DFT results

| Crystal | Symmetry | Case | Theory | Remark | Result |
|---|---|---|---|---|---|
| t-ZrO2 (space group P42/nmc) co-doped with 3.12% La and 3.12% Y on cation sites plus 1.56% compensating V_O per O site | - | relaxed lattice parameters and positions (zero stress), one Zr30LaYO63 SQS, no configurational averaging | r2SCAN | not checked against measurements | mean optical permittivity 5.01 |
| aluminium nitride (AlN) | - | Pb_Al defect, +1 charge state, 1 × 10²⁰ defects per cm³, excluding scattering by free carriers, isotropic average | r²SCAN + T-matrix and Boltzmann transport | this method missed its lab check on dopants that give free carriers; the defect's scattering is probably a little low | reduction of the lattice thermal conductivity at 300 K 66 %; added thermal resistivity at 300 K 5.7 m K/kW |
| reaction Ru(C2H5)Cp(CO)2* → Ru(C2H4)Cp(CO)2* + H* on Ru(0001) precovered with 5.0 O per nm² | - | cell cross-section 1.59 nm^2 | harmonic transition-state theory on r²SCAN+rVV10//rev-vdW-DF2 | the same calculation in rev-vdW-DF2 missed its lab check on clean surfaces' barriers; may be too fast, as any rise to the separated fragments isn't counted | log10 of the forward rate constant in s⁻¹ (200 °C) 4.8; log10 of the forward rate constant in s⁻¹ (300 °C) 6.1; log10 of the forward rate constant in s⁻¹ (400 °C) 6.9; log10 of the reaction probability per collision from the gas (300 °C, if the layer doesn't block it) 0.0 |
| (311) twin grain boundary in C11b WSi2 | - | - | PBEsol | not checked against measurements | grain boundary energy 2.163 J/m² |
| the gas-phase dissociation SiCl3(StBu)⁻ (in loosely held pieces) → SiCl2(StBu)⁻ + Cl | - | - | ωB97M-V//ωB97X-D3(BJ) | not checked against measurements | dissociation energy at 0 K 3.12 eV |
| the aqueous cleavage of the Ge-Si bond of GeF3-SiH3 (a cluster model of SiGe) by water | - | 3 further explicit waters, in pure water, associative path | ωB97M-V/C-PCM//B3LYP-D4 | this method missed its lab check; the change with temperature is unreliable; ωB97M-V's barriers for Ge and SiGe are far above those from measured etch rates | log10 of the Eyring rate per bond in s⁻¹ (80 °C, in pure water) -17.0; log10 of the Eyring rate per bond in s⁻¹ (160 °C, in pure water) -13.0 |
| the aqueous cleavage of the In-O bond of In(OH)2(H2O)-OSn(OH)3 (a cluster model of an oxide of In, Ga, Zn or Sn, such as IGZO or ITO) by water | - | 3 further explicit waters, in pure water, hydrolysis | ωB97M-V/SMD//B3LYP-D4 | this method missed its lab check; the metal has fewer neighbors than in many solids, so may react far more easily than its film; the metal may hold too few waters; ωB97M-V's barriers on metals are below measured ones; forms with a further bridge, which can be much lower, were left out | gas-phase electronic part of the Gibbs energy barrier at 25 °C -0.5 kJ/mol; continuum solvation part of the Gibbs energy barrier at 25 °C 24.4 kJ/mol; zero-point part of the Gibbs energy barrier at 25 °C 5.1 kJ/mol; thermal enthalpy part of the Gibbs energy barrier at 25 °C -6.9 kJ/mol; entropic (-TΔS) part of the Gibbs energy barrier at 25 °C 14.6 kJ/mol |
| low-density a-InGaZnO4 model with ρ = 5.53 g·cm⁻³ | - | O atom (bonded to 3 In and 1 Zn; 3.81 Å from the defect) at interstitial H (charge +1; as a hydroxyl; nearest metals Zn at 2.4 Å, In at 2.6 Å, In at 2.7 Å, Ga at 2.9 Å and In at 3.4 Å) | HSE06 on r²SCAN geometries | such values missed their lab check; a learned potential made the glass; includes a lasting rearrangement of the glass | quadrupole coupling C_Q of ¹⁷O -3.32 MHz |
| ferroelectric orthorhombic hafnium(IV) oxide | - | V_Hf-V_O, charge -3, spin 1/2, on the O site with 3 Hf at a mean 2.10 Å, about C1 symmetry, nucleus: Hf with 6 O at 2.02 to 2.24 Å, with the most spin | HSE06 | hardly checked against measurements for such a metal; the electron may be partly the host's own; the orbital term is left out, and may be large; the isotropic part lacks core polarization | isotropic ¹⁷⁷Hf hyperfine coupling a 234 MHz; axial ¹⁷⁷Hf hyperfine coupling b (A∥ = a + 2b) 10.8 MHz |
| reaction Zn(N(CH3)2)(C2H5)* → Zn(N(CH3)2)* + C2H5* on Mo(110) | - | - | rev-vdW-DF2 | - | Zn-C distance in the transition state (breaking bond) 2.17 Å; magnitude of the transition state's imaginary frequency (rigid slab) 134 cm-1; net Bader charge on the adsorbate in the transition state -0.54 e; zero-point correction to the forward barrier -0.05 eV |
| surface of dried amorphous SiO2, with exposed Si atoms under strain and 1.4 free OH per square nanometre | - | O atom (bonded to C, and to Si of the surface) of intact adsorbed MeCHO, θ = 0.69 nm⁻² | r²SCAN ΔSCF on r²SCAN+rVV10 geometries | its lab check passed, but had no case like this; one small patch, and a learned potential made the glass; the surface is metastable, as it has a lower form; at best metastable, as a reacted form is lower; less sure, as electrons probably drifted into a level that the hole pulls down | core-level O 1s binding energy (from the vacuum level of the adsorbate-free surface, calibrated to one measured line) 540.64 eV; core-level O 1s binding-energy shift (relative to the substrate's own line) 2.47 eV; final-state (screening) part of the O 1s shift (relative to the substrate's own line) -0.18 eV |
| β-Si3N4 | P63/m | Au on Si's site | HSE06 | - | distance from the Au atom to its nearest neighbour, N (charge +1) 1.93 Å; displacement of the Au atom from the lattice site (charge +1) 0.35 Å; distance from the Au atom to its nearest neighbour, N (charge 0) 1.94 Å; displacement of the Au atom from the lattice site (charge 0) 0.37 Å; distance from the Au atom to its nearest neighbour, N (charge -1) 1.96 Å; displacement of the Au atom from the lattice site (charge -1) 0.37 Å |
| gaseous Zr(OMe) | - | name: methoxozirconium | B2GP-PLYP-D3(BJ)//ωB97X-D3(BJ) | spin-contaminated | electronic energy of the quartet relative to the doublet 0.44 eV |
| the second transition state in the aqueous cleavage of the Si-O bond of Si(OH)3-OAl(OH)2(H2O) (a cluster model of a silicate of Al) by water | - | 3 further explicit waters, in pure water, associative path; at this point: 2 H transfers | ωB97M-V/SMD//B3LYP-D4 | - | Si-O Wiberg bond order (bond to the leaving group) 0.40; intrinsic atomic orbital charge on the central Si 1.88 e; intrinsic atomic orbital charge on the leaving O -0.86 e |
| reaction Ir(MeCp)(cod)* → Ir(cyclo[C(CH2)CHCHCHCH])(cod)* + H* on Ir(111) | - | cod: 1,5-cyclooctadiene | optB88-vdW//rev-vdW-DF2 | this method puts whole depositions too far uphill | reaction energy (each species adsorbed separately) -2.68 eV |
| free pair of neutral aluminum and calcium atoms | - | lowest state found, E(AB) − E(A) − E(B) | scalar-relativistic LDA | not checked against measurements | interaction energy (0.45 Å apart) 848.4 eV; interaction energy (0.5 Å apart) 626.4 eV; interaction energy (0.6 Å apart) 367.4 eV; interaction energy (0.7 Å apart) 235.1 eV; interaction energy (0.8 Å apart) 160.9 eV; interaction energy (0.9 Å apart) 112.7 eV |
| LaCu2Ge2 | I4/mmm | r2SCAN lattice parameters and atomic positions | PBEsol | - | ballistic conductance per area (across the (001) plane) 0.518 ×10¹⁵ S/m²; ballistic conductance per area (across the (100) plane) 0.463 ×10¹⁵ S/m²; ballistic conductance per area (across the (110) plane) 0.445 ×10¹⁵ S/m²; ballistic conductance per area (across the (101) plane) 0.480 ×10¹⁵ S/m²; ballistic conductance per area (across the (111) plane) 0.458 ×10¹⁵ S/m² |
| ZrO2 (polar orthorhombic Pca2₁) doped with Er on 6.25% of the cation sublattice and charge-balanced by vacancies on 1.56% of O sites | - | (111) layer strained biaxially by 0%, random alloy modelled by a single Zr30Er2O63 SQS, no domain walls, long axis as 1 and polarization direction as 3, fluorite taken as the nonpolar reference | r²SCAN+rVV10 | not checked against measurements | elastic constant C11 360 GPa; elastic constant C22 376 GPa; elastic constant C33 371 GPa; elastic constant C23 126 GPa; elastic constant C13 113 GPa; elastic constant C12 146 GPa |
| tetragonal (P42/nmc) Hf0.5Zr0.5O2:Ga with Ga at a cation-site fraction of 6.25% and compensating V_O at an O-site fraction of 1.56% | - | epitaxially strained to the (111) plane of the polar phase at -3% biaxial strain, in its own lowest-energy orientation, single Hf15Zr15Ga2O63 SQS | HSE06 on r²SCAN+rVV10 geometries | not checked against measurements; the tetragonal cell is distorted, and is tetragonal only on average | calculated band gap (counting any defect levels) 5.68 eV |
| NH2⁺ formation via neutral loss of OH from NH2OH⁺ in the gas phase | - | parent molecule: hydroxylamine | ωB97M-V//ωB97X-D3(BJ) | not checked against measurements | dissociation energy at 0 K 4.73 eV |
| H adsorbed on clean Ge(100)-p(2×2) with tilted dimers, 12.5 atoms/nm² | - | reaction 1/2 H2(g) → H(surface), 1.28 nm^2 surface supercell | (RPA+rSE)@PBEsol//r²SCAN+rVV10 | r2SCAN+rVV10 missed its lab check on metals; a rebuilt layer, which a real surface needn't reach | mean reaction energy (from zero up to this coverage) -0.26 eV |
| Al diffusion in Cu (bulk) | - | - | r2SCAN | this method missed its lab check | migration barrier of the pair of substitutional Al and a vacancy on Cu sites 0.76 eV |
| gaseous HfF4(AsH3)⁻ | - | doublet, anion of: (arsine)tetrafluorohafnium | ωB97X-D3(BJ) | - | highest Hirshfeld spin population on one F atom 0.02; Hirshfeld spin population on the arsine ligand 0.57 |
| iodine adatom on free-standing monolayer hexagonal BN | - | - | rev-vdW-DF2 | - | most stable charge with Fermi level in mid gap -1 e |
| W (110), bare | - | reaction [C2H3O2]* + Mo(NMe2)4 → NMe2* + [C2H3O2]Mo(NMe2)3* (Mo(NMe2)4 = tetrakis(dimethylamido)molybdenum) at a full inhibitor layer of acetic acid (bound by AcOH → C2H3O2* + ½ H2; 7.4 per nm²), less one molecule per cell,, 10 Pa gas pressure, 1.48 nm² cell | transition-state theory on rev-vdW-DF2//r²SCAN+rVV10 | not checked against measurements; a structure isn't fully relaxed; from a constrained structure, not a true saddle; with estimated vibrations | log10 of the rate constant of the reaction from the adsorbed state in s⁻¹ (250 °C) -54.7 |
| free pair of neutral nickel and antimony atoms | - | lowest state found, E(AB) − E(A) − E(B) | scalar-relativistic MP2 | not checked against measurements; far from CCSD(T), as second order isn't enough | interaction energy (1.5 Å apart) 12.41 eV; interaction energy (1.6 Å apart) 6.011 eV; interaction energy (1.8 Å apart) -0.695 eV |
| elemental rhodium (Rh) | Fm-3m | jump of one solute Ni atom into a neighboring Rh vacancy, jump vector (0, 0.5, 0.5) in fractional coordinates, jump length 2.69 Å | r²SCAN + a wind-force scattering model | this method missed its lab check; not relaxed in its magnetic state; the calculated sign isn't robust; its sign is often wrong in transition metals | electron-wind coefficient K, the wind's effective charge times the resistivity (negative if pushed along the electron flow) (current along the jump) -13 μΩ cm |
| amorphous In-Ga-Zn-O (In:Ga:Zn = 1:3:6) | - | O atom (bonded to 1 Ga and 3 Zn at 1.90 to 2.04 Å), melt-quench model no. 3, without defects | LAK on r²SCAN geometries | such values missed their lab check; a learned potential made the glass | quadrupole coupling C_Q of ¹⁷O -2.17 MHz |
| Hf(MeCp)2Me(OMe) adsorbed on bare Co(0001) | - | coverage 0.68 per nm², reacted: split into HfC13H17O (on Co) and CH3 (on Co), 3 Hf-C bonds opened | vdW-DF2 | the same calculation in r2SCAN+rVV10 missed its lab check; other products may be lower | reactive adsorption energy from the gas (negative if exothermic) -0.19 eV |
| ZrN | Fm-3m | free-standing 1.15 nm thick (100) film, 5 atomic layers | r2SCAN | - | density of states at the Fermi level 0.327 states/(eV atom) |
| gaseous MoCl4(PMe3)⁺ | - | doublet, cation of: tetrachloro(trimethylphosphine)molybdenum | ωB97X-D3(BJ) | - | shortest Mo-Cl distance (center to ligand) 2.153 Å; longest Mo-Cl distance (center to ligand) 2.245 Å; Mo-P distance 2.503 Å; smallest Cl-Mo-Cl angle 88 degrees; largest Cl-Mo-Cl angle 134 degrees; smallest Cl-Mo-P angle 78 degrees |
| AlN (wurtzite, overall cation-site occupancy: Mg 12.5%, Zr 12.5%, dopants in full columns along c) | - | no applied stress or strain, modeled with an Al36Mg6Zr6N48 cell | PBEsol | the same calculation in HSE06 missed its lab check | calculated band gap (counting any defect levels) 3.14 eV |